Computed values

At the LAK on r2SCAN geometries level, an H atom (of a hydroxyl; nearest O at 0.980 and 1.85 Å; its O has Zn at 2.03 Å (which has 4 O), Zn at 2.09 Å (4 O), In at 2.15 Å (5 O)) at interstitial H (charge +1; as a hydroxyl; nearest metals Zn at 2.4 Å, In at 2.5 Å, Zn at 2.8 Å, Zn at 2.9 Å and Ga at 3.2 Å) in InGaZnO₄ (amorphous, low density, 4.75 g/cm³) (remark: such values missed their lab check, which had only other elements; a learned potential made the glass; includes a lasting rearrangement of the glass) shows a nuclear quadrupole coupling constant C_Q of ²H of 0.249 MHz and an EFG asymmetry parameter η of 0.07.